formula & symmetry & system & functional & remark & binding energy (positive if they attract) (Mg_Hf(0) + S_O(+6) → Mg_Hf–S_O(+6)) [eV] \\
\hline
monoclinic HfO2 & P21/c & Mg on Hf's site next to S on O's site & PBE0 & Mg_Hf–S_O(+6) may not be converged; the host may rearrange around S_O(+6); S_O(+6) may not be converged & 3.60 \\